{"formula": "Al6Te7", "sg": "P21/m", "xc": "GGA-PBE", "first-shell ⟨d⟩ at the Te site [angstrom]": 2.821}
{"formula": "Al1 B1 N1 P1", "sg": "No. 8", "xc": "PW91", "calculated bandgap [eV]": 0.00}
{"formula": "LiAg2Sn", "sg": "Pm-3m", "xc": "PW91", "remark": "doubtful", "mean density of states in a window of roughly ±0.4 eV centred on E_F [states/eV per atom]": 0.219}
{"formula": "Cr1 Li1 S2", "sg": "No. 164", "xc": "CHGNet 0.3.0 (machine-learned potential)", "remark": "not the ground state", "elastic modulus C44 [GPa]": 20.68, "isotropic Poisson ratio (VRH)": 0.320, "longitudinal wave velocity of the polycrystalline aggregate [km/s]": 5.427, "polycrystalline shear wave velocity [km/s]": 2.794, "Debye temperature (elastic) [K]": 369.3}
{"formula": "Lu2PtCoC2", "sg": "Pmmm", "xc": "GGA-PBEsol", "remark": "doubtful", "formation energy from the elements [eV/atom]": -0.50}
{"formula": "CuPt-ordered InGaP2", "sg": "No. 160", "xc": "PBE+D3(BJ)", "hole effective mass (harmonic mean over directions) [mₑ]": 0.156}
{"formula": "C2 Mo1 Si1", "sg": "No. 160", "xc": "r²SCAN", "mean density of states in a window of roughly ±0.2 eV centred on E_F [states/eV per atom]": 0.365, "average v_F [10⁵ m/s]": 3.177}
{"formula": "HfSn3S7Se", "sg": "P3m1", "case": "at 1.5 GPa", "xc": "PBE+D3(BJ)", "lattice parameter a [angstrom]": 3.648, "length of lattice vector c [angstrom]": 22.63, "ρ_calc [g/cm3]": 5.336, "⟨d_NN⟩ [angstrom]": 2.574, "shortest center-to-vertex distance in the Sn coordination polyhedron [angstrom]": 2.571, "longest Sn–X distance (X = first-shell neighbor) [angstrom]": 2.671}
{"formula": "κ-aluminium oxide", "xc": "r2SCAN+SOC", "remark": "doubtful", "hole effective mass (harmonic mean over directions) [mₑ]": 5.080}
{"formula": "In1 N6 Sc5", "sg": "No. 123", "xc": "GGA-PBEsol", "remark": "without LO-TO splitting", "highest phonon wavenumber at q = 0 (without LO–TO splitting) [1/cm]": 621}
{"formula": "Ge1 Mg1 O5 Ti1", "sg": "No. 38", "case": "biaxial ε_∥ = +2.4%, (010) plane", "xc": "rigid-ion Morse (force field)", "cell volume per atom [Å3/atom]": 11.5}
{"formula": "Sb1 Te4", "sg": "No. 124", "case": "(001) biaxial strain, ε_∥ = -2.25%, ε_⊥ = 0", "xc": "revPBE", "remark": "doubtful", "mean density of states in a window of roughly ±0.2 eV centred on E_F [states/eV per atom]": 0.309}